First-principles data

crystal & case & method & remark & mixing energy relative to isostructural CdI2 and MgI2 sheets [meV atom⁻¹] \\
\hline
Mg3CdI8 & sheet & GGA-PBE & doubtful: the cell and its end members may not have kept one structure & 2.573 \\